First-principles data

When WMoO6 (P2_1/m) (P21/m ordered phase, 33% dissimilar pairs) is calculated with GGA-PBE (remark: doubtful: it includes the strain energy of another functional's geometry), the energy relative to the P21/m order with 0% unlike pairs is -0.867 meV/atom.